Simulation summary

We ran DFT (PBE) on Al1 Ga3 O9 Ti2 in P-3m1 and found that its average electron effective mass is 0.73 m₀.
When Al1 In1 Sb6 Sc2 Y2 in P2/m is calculated with DFT (PBEsol), the heat of formation is -0.58 eV per atom.
We ran DFT (PBEsol) on F3 In1 in Pm-3m (biaxially strained by -1.2% in the (001) plane) and found that its average electron effective mass is 0.41 m₀.
We ran PET-MAD-S 1.6 (machine-learned potential) on C1 N2 V6 in P312 and found that its heat of formation is -0.95 eV per atom.